When Mg<sub>4</sub>ZnS<sub>5</sub> in #87 is calculated with r2SCAN+D3(BJ), the lowest zone-centre optic mode frequency (negative when imaginary) is 55.27 cm⁻¹, the average high-frequency dielectric constant is 5.508, the static refractive index n(0) averaged over directions is 2.347 and the Δn (n<sub>e</sub> − n<sub>o</sub>) is 0.020.
We ran r²SCAN on InGa<sub>2</sub>AlSb<sub>4</sub> in #38 (-1% equibiaxial strain in (100)) and found that its lowest zone-centre optic mode frequency (negative when imaginary) is 36.01 cm⁻¹.
When shandite-type Ni<sub>3</sub>In<sub>2</sub>Se<sub>2</sub> (pressure: 8 GPa) is calculated with PBEsol, the lowest zone-centre optic mode frequency (negative when imaginary) is 91.23 cm⁻¹.
We ran PBEsol on Mo4W5 in P-3m1 and found that its lowest zone-centre optic mode frequency (negative when imaginary) is 117.5 cm⁻¹.